DFT-PBEsol run on RhScGe(0 1 0) slab (space group Pnma), 4.1 Å film finished: N(E) within ~0.2 eV of E_F = 0.839 states/eV per atom
optB88-vdW run on Ga2Te5 (space group I4/m), Ta substitutional on Te (3-fold site), 1 in 20 (remark: doubtful: the moment doesn't fit the electron count, so bands are partly filled on this k-mesh) finished: total spin moment per cell = 0.852 μB, largest on-site spin moment = 0.520 μB
WC run on FeAlCu2S4 (space group I-4) (remark: doubtful: it includes the strain energy of another functional's geometry) finished: mixing energy relative to CuAlS2 and CuFeS2 in the I-42d structure = 21.30 meV atom⁻¹
HISS run on NiPt4Co3(1 0 0) slab (space group I4/mmm), 5.7 Å film finished: magnetic moment = 1.2 μ_B/atom